Calculated properties

Task: estimate the PBE+D3(BJ) result for Ga4Se3S [P3m1] (+1% biaxial strain in the (0001) plane).
Answer: calculated band gap 0.69 eV